DFT results

Within PBE, ordered Mg$_{0.25}$Cd$_{0.75}$Te (P3m1, No. 156) is found to have an elastic constant C33 of 60.41 GPa and an elastic constant C44 of 10.72 GPa.